Crystal & Space group & Case & Method & Calculated band gap [eV] \\
\hline
TiNb2N3 & P4/mmm & +2.25% shear strain between [110] and [001] & PBEsol & 0.00 \\
GeSi3O8 & No. 149 & - & PBEsol & 4.59 \\
ZrNbSi2 & No. 47 & - & vdW-DF-cx & 0.00 \\
Cd2SSe & Cm & Cm order with 50% unlike pairs & PBEsol & 0.61 \\
AgVO3 & Fd-3m & - & HSE06 & 1.93 \\
HfSiC2 & No. 156 & -1% biaxial strain in the (11-20) plane & HSE06 & 1.55 \\
MgSnS2 & P4mm & on the lattice of CdSnS2 & MS2 & 0.16 \\
HfTi3Si4 & No. 6 & +1.5% biaxial strain in the (001) plane & PBEsol & 0.00 \\